formula  symmetry  functional  result
LaGd$_{3}$S$_{6}$  P2$_{1}$/m  r2SCAN meta-GGA  electrons per atom (filled shells, La 5d) 1.7; electrons per atom (filled shells, La 4f) 0.2; band centre from the valence band top (filled shells, La 4f) -1.57 eV; electrons per atom (filled shells, Gd 5d) 1.8; electrons per atom (filled shells, Gd 4f) 7.1; band centre from the valence band top (filled shells, Gd 4f) -4.32 eV
TlNiInF$_{6}$  P312  r²SCAN+U  electrons per atom (filled shells, In 5s) 0.4; band centre from the valence band top (filled shells, In 5s) -5.63 eV; electrons per atom (filled shells, In 5p) 0.5; band centre from the valence band top (filled shells, In 5p) -3.99 eV; electrons per atom (filled shells, F 2p) 5.6; band centre from the valence band top (filled shells, F 2p) -3.18 eV